formula, space group, method, result, observed
In4Ge3Se5I2, P3m1, r²SCAN+rVV10, theoretical density 5.42 g/cc; energy above the lowest-energy combination of other phases 39 meV atom⁻¹; cohesion energy 3.28 eV per atom, -
SrZrN2, R-3m, r²SCAN, theoretical density 5.89 g/cc; energy above the lowest-energy combination of other phases -85 meV atom⁻¹; cohesion energy 5.83 eV per atom, -
ilmenite-type SnTiO₃, R3̄, r²SCAN, theoretical density 4.43 g/cc; energy above the lowest-energy combination of other phases 11 meV atom⁻¹; cohesion energy 5.84 eV per atom, -
cubic thorium monosilicide, Fm3̄m, r²SCAN, theoretical density 7.80 g/cc; energy above the lowest-energy combination of other phases 9 meV atom⁻¹; cohesion energy 6.01 eV per atom; total DOS at the Fermi energy 0.27 per eV per atom, "ThSi (orthorhombic, Pnma): density 9.03 g/cm³ (theoretical density)"
LiIO2F2, Cmcm, r²SCAN+rVV10, theoretical density 4.37 g/cc; energy above the lowest-energy combination of other phases 6 meV atom⁻¹; cohesion energy 3.32 eV per atom, -
hexagonal Zn₂Na₂AsP, P6̄m2, r²SCAN+rVV10, theoretical density 3.84 g/cc; energy above the lowest-energy combination of other phases 13 meV atom⁻¹; cohesion energy 2.56 eV per atom, -
Na2LiSb, F-43m, GGA-PBE, theoretical density 3.10 g/cc; energy above the lowest-energy combination of other phases 40 meV atom⁻¹; cohesion energy 2.09 eV per atom, -
LiWO2(PO4), P1, r²SCAN, theoretical density 5.46 g/cc; energy above the lowest-energy combination of other phases 110 meV atom⁻¹; cohesion energy 5.62 eV per atom, -
tetragonal Ba₁₀Te₈I₉Cl₃, P4, r²SCAN+rVV10, theoretical density 5.27 g/cc; energy above the lowest-energy combination of other phases 63 meV atom⁻¹; cohesion energy 3.91 eV per atom, -
rocksalt scandium monosulfide, Fm3̄m, r²SCAN, theoretical density 3.61 g/cc; energy above the lowest-energy combination of other phases 13 meV atom⁻¹; total DOS at the Fermi energy 0.52 per eV per atom, density 3.59 g/cm³ (pycnometry)
rhombohedral Zr₃B₄C, R3̄m, r²SCAN, theoretical density 6.21 g/cc; energy above the lowest-energy combination of other phases 30 meV atom⁻¹; cohesion energy 7.20 eV per atom; total DOS at the Fermi energy 0.14 per eV per atom, -
cubic Al₂PdRu, Fm3̄m, r²SCAN, theoretical density 8.02 g/cc; cohesion energy 5.24 eV per atom; total DOS at the Fermi energy 0.36 per eV per atom, -
rhombohedral cesium zinc borate fluoride, R32, r²SCAN, theoretical density 3.79 g/cc; energy above the lowest-energy combination of other phases 14 meV atom⁻¹; cohesion energy 4.61 eV per atom, -
trigonal PtTmOS₂Cl, P3̄m1, vdW-DF-cx, theoretical density 7.41 g/cc; energy above the lowest-energy combination of other phases 12 meV atom⁻¹, -
CaBeF4, I41/amd, r²SCAN, theoretical density 2.89 g/cc; energy above the lowest-energy combination of other phases -32 meV atom⁻¹; cohesion energy 5.47 eV per atom, -
rhombohedral Al₆SrSi₄, R3̄c, r²SCAN, theoretical density 2.97 g/cc; energy above the lowest-energy combination of other phases 281 meV atom⁻¹; cohesion energy 3.70 eV per atom; total DOS at the Fermi energy 0.45 per eV per atom, -
trigonal Nb₄N₃, P3̄m1, GGA-PBEsol, theoretical density 8.31 g/cc; total DOS at the Fermi energy 0.44 per eV per atom, "NbN0.75 (alloy, tetragonal, I4/mmm): density 8.32 g/cm³ (300 K, 42.9 at.% N)"
hexagonal IrSr₂SiC₆, P6̄m2, r²SCAN, theoretical density 5.24 g/cc; energy above the lowest-energy combination of other phases -15 meV atom⁻¹; cohesion energy 6.44 eV per atom; total DOS at the Fermi energy 0.32 per eV per atom, -
tetragonal CsBS₂, I4/mcm, r²SCAN+rVV10, theoretical density 2.70 g/cc; energy above the lowest-energy combination of other phases 64 meV atom⁻¹; cohesion energy 4.28 eV per atom, -
rhombohedral Au₃PtMgLi₃, R3̄m, r²SCAN, theoretical density 11.50 g/cc; energy above the lowest-energy combination of other phases 68 meV atom⁻¹; total DOS at the Fermi energy 0.19 per eV per atom, -
tetragonal PtLaSi₃, I4mm, r²SCAN+rVV10, theoretical density 7.62 g/cc; energy above the lowest-energy combination of other phases -9 meV atom⁻¹; cohesion energy 5.85 eV per atom; total DOS at the Fermi energy 0.25 per eV per atom, -
monoclinic VNbO₅, P2₁/m, r²SCAN+D4, theoretical density 4.09 g/cc, -
hexagonal Ti₃PtN₂, P6₃/mmc, r²SCAN, theoretical density 8.72 g/cc; energy above the lowest-energy combination of other phases 52 meV atom⁻¹; cohesion energy 6.47 eV per atom; total DOS at the Fermi energy 0.44 per eV per atom, -
cubic Li₂KAs, Fm3̄m, GGA-PBE, theoretical density 2.65 g/cc; energy above the lowest-energy combination of other phases 137 meV atom⁻¹; cohesion energy 2.23 eV per atom, -
rhombohedral TlLi₆Sb, R3̄m, r²SCAN, theoretical density 4.28 g/cc; cohesion energy 2.23 eV per atom; total DOS at the Fermi energy 0.264 per eV per atom, -
LuAgTe2, R-3m, r²SCAN+rVV10, theoretical density 8.02 g/cc; energy above the lowest-energy combination of other phases 61 meV atom⁻¹; cohesion energy 4.13 eV per atom, "LuAgTe2 (trigonal, CuScS2 type, P3m1): density 8.06 g/cm³ (X-ray)"
monoclinic cesium osmiamate, C2/m, r²SCAN, theoretical density 5.13 g/cc; energy above the lowest-energy combination of other phases 107 meV atom⁻¹; cohesion energy 4.76 eV per atom, -
orthorhombic AuK₂As, Cmcm, r²SCAN+rVV10, theoretical density 5.08 g/cc; energy above the lowest-energy combination of other phases -58 meV atom⁻¹; cohesion energy 2.78 eV per atom, -
monoclinic lanthanum magnesium titanate, P2₁/m, GGA-PBEsol, theoretical density 6.12 g/cc, -
cubic Pb₂Si₃O₈, I4̄3m, r²SCAN, theoretical density 5.61 g/cc; energy above the lowest-energy combination of other phases 186 meV atom⁻¹; cohesion energy 5.59 eV per atom, -
monoclinic Nb₃K₂Br₉, C2/m, r²SCAN+rVV10, theoretical density 4.42 g/cc; energy above the lowest-energy combination of other phases -7 meV atom⁻¹; cohesion energy 3.88 eV per atom, -
hexagonal Sr₃Ra, P6₃/mmc, r²SCAN, theoretical density 3.32 g/cc, -